{"compound": "Hf2Ti2SnS10", "space_group": "C2/m, No. 12", "system": "at 4 GPa", "method": "r²SCAN+D3(BJ)", "longest distance from Sn to its first shell of neighbours [Å]": 2.560, "change in volume [%]": -8.259}
{"compound": "SnSe", "space_group": "P21/m, No. 11", "system": "uniaxial [100] strain of -1%", "method": "rVV10", "longest distance from Sn to its first shell of neighbours [Å]": 2.946, "mean transverse strain [%]": 0.285}